- I-covered Ru(0001) at a coverage of 5.3 I atoms/nm², starting from the clean surface, A = 0.76 nm² per surface cell: r2SCAN+rVV10 (remark: from a provisional projection) back-bond strength as mean ICOHP before modification, Ru–Ru bonds that stay intact at surface Ru bonding to 1 added I -1.57 eV, avg. ICOHP (Ru–Ru back bonds, intact), after modification, surface Ru bound to 1 added I -1.53 eV